DFT results

crystal & system & theory & remark & minimum Co–Si separation [angstrom] & minimum Co–Ti separation [angstrom] & Bader charge on the cobalt solute [e] & change in grain boundary normal expansion with respect to the clean boundary [angstrom] \\
\hline
Co substituting for Si at the (113) twin boundary in C54 TiSi2 & 1.4 solute atoms per nm², with a the shortest axis and c the longest & r²SCAN & the solute changed the boundary's structure & 2.23 & 2.56 & -1.06 & -0.09 \\